DFT results

ordered ZnS₀.₁₂₅Se₀.₈₇₅ (#1), neutral Seᵢ center, 32-atom cell, from the pure elements by DFT (LDA) (remark: doubtful: it includes the strain energy of another functional's geometry) => formation enthalpy 1.92 eV
Co₈NbTa₂Ti (#25), neutral Ti(Ta) center (next to 12 Co, 2 Ta and 2 Ti), 24-atom cell, from the pure elements by TM (remark: doubtful: it includes the strain energy of another functional's geometry) => formation enthalpy -0.15 eV
Al₄CuTi₅ (#123), neutral v(Al) center (site 1 of 2), 40-atom cell, from the pure elements by DFT (r2SCAN) => formation enthalpy 3.12 eV
YH2Cl (P6/mmm), neutral Cl vacancy, 32-atom cell, from the pure elements by DFT (PBEsol) => formation enthalpy 4.06 eV
Ba8IrO2 (P-1), neutral Ba vacancy (9-fold site), 33-atom cell, from the pure elements by DFT (PBEsol) => formation enthalpy 1.78 eV
HfScZr₆ (#187), neutral Hf(Zr) center (site 2 of 2), 24-atom cell, from the pure elements by DFT (r2SCAN) => formation enthalpy 0.03 eV
Ca₄Mg (#87), neutral v(Ca) center, 25-atom cell, Ca-rich by hybrid DFT (HSE06) (remark: doubtful: it includes the strain energy of another functional's geometry) => formation enthalpy 1.00 eV
Fe₁₄IrV (#65), neutral vanadium-on-Fe antisite (site 2 of 6), 32-atom cell, from the pure elements by PET-OMat-S (machine-learned potential) => formation enthalpy -0.45 eV
C₃N₅Zr₈ (#8), neutral v(Zr) center (site 3 of 8), 48-atom cell, from the pure elements by DFT (LDA) (remark: doubtful: it includes the strain energy of another functional's geometry) => formation enthalpy 6.29 eV
Al₉CuNiPt₄ (#8), neutral v(Al) center (site 1 of 9), 45-atom cell, from the pure elements by PET-OMat-S (machine-learned potential) => formation enthalpy 1.64 eV
MoN₂Ti (#194), neutral Ti(Mo) center, 32-atom cell, from the pure elements by rSCAN (remark: doubtful: it includes the strain energy of another functional's geometry) => formation enthalpy -2.58 eV
Cu₂KP₂Rb₃ (#6), neutral v(P) center (8-fold site), 32-atom cell, from the pure elements by DFT (r2SCAN) => formation enthalpy 3.91 eV
C₅Hf₂MoZr₂ (#160), neutral v(C) center (site 1 of 5), 30-atom cell, from the pure elements by rev-vdW-DF2 (remark: doubtful: it includes the strain energy of another functional's geometry) => formation enthalpy 1.29 eV
FeCo4Al3 (P4/mmm), neutral Fe vacancy, 32-atom cell, from the pure elements by rev-vdW-DF2 (remark: doubtful: it includes the strain energy of another functional's geometry) => formation enthalpy 1.94 eV
ordered Ga₀.₅Al₀.₅Sb (#21), neutral Ga(Al) center (site 2 of 2), 24-atom cell, from the pure elements by MACE-MPA-0+D3(BJ) (machine-learned potential) => formation enthalpy -0.05 eV
As₂BaCuMg (#119), neutral v(Cu) center, 25-atom cell, from the pure elements by MACE-MPA-0 (machine-learned potential) => formation enthalpy 1.03 eV
ordered Hf₀.₂Zr₀.₈Se₂ (#12), neutral v(Se) center (site 3 of 5), 30-atom cell, from the pure elements by r2SCAN+D3(BJ)-ATM => formation enthalpy 3.53 eV
BMgO₃Rb (#198), neutral Liᵢ center, 24-atom cell, from the pure elements by DFT (PBEsol) => formation enthalpy 1.64 eV
In2PAs (Pmm2), neutral In vacancy (site 2 of 5), 32-atom cell, from the pure elements by optB88-vdW (remark: doubtful: it includes the strain energy of another functional's geometry) => formation enthalpy 3.62 eV
ordered Sn₀.₅Ge₆.₅C (#8), neutral v(Ge) center (site 10 of 13), 48-atom cell, from the pure elements by hybrid DFT (HSE06) (remark: doubtful: it includes the strain energy of another functional's geometry) => formation enthalpy -0.95 eV
Ba₅In₂Sn (#69), neutral In(Sn) center, 32-atom cell, from the pure elements by PET-MAD-S 1.6 (machine-learned potential) => formation enthalpy 1.00 eV
As₃In₆NP₂ (#1), neutral v(In) center (site 2 of 6), 24-atom cell, from the pure elements by DFT (PBEsol) => formation enthalpy 3.37 eV
AlGa₆N₇ (#8), neutral Nᵢ center, 28-atom cell, from the pure elements by DFT (LDA) (remark: doubtful: it includes the strain energy of another functional's geometry) => formation enthalpy 3.88 eV
AlO₆Sr₂Ti (#225), neutral v(O) center, 40-atom cell, from the pure elements by MACE-MPA-0 (machine-learned potential) => formation enthalpy 0.03 eV
Zr4Ni7Ge6 (Im-3m), neutral Zr vacancy, 34-atom cell, from the pure elements by optB86b-vdW (remark: doubtful: it includes the strain energy of another functional's geometry) => formation enthalpy 2.77 eV
AuBr₃Rb₄ (#65), neutral v(Br) center (site 2 of 2), 32-atom cell, from the pure elements by DFT (PBEsol) => formation enthalpy 3.95 eV
Al2B2P3Sb (R3m), neutral P-on-Al antisite (3-fold site), 32-atom cell, from the pure elements by hybrid DFT (HSE06) (remark: doubtful: it includes the strain energy of another functional's geometry) => formation enthalpy 2.96 eV
Mn3Pt5 (P2/m), neutral Pt vacancy (site 4 of 4), 32-atom cell, Mn-rich by DFT (PBEsol) => formation enthalpy 1.66 eV
Ga₅Zn₃ (#166), neutral v(Ga) center (next to 2 Ga and 4 Zn), 32-atom cell, Ga-rich by PET-MAD-S 1.6 (machine-learned potential) => formation enthalpy -0.10 eV
CuGe₂P₃ (#9), neutral v(P) center (site 1 of 3), 36-atom cell, from the pure elements by hybrid DFT (HSE06) (remark: doubtful: it includes the strain energy of another functional's geometry) => formation enthalpy 1.49 eV
CoFePt₂ (#8), neutral v(Co) center, 36-atom cell, from the pure elements by DFT (r2SCAN) (remark: doubtful: this method may have relaxed the cell to another structure than the given one) => formation enthalpy 1.23 eV
B₄Co₂La₂Rh₃ (#69), neutral v(La) center, 33-atom cell, from the pure elements by vdW-DF-cx (remark: doubtful: it includes the strain energy of another functional's geometry) => formation enthalpy 3.54 eV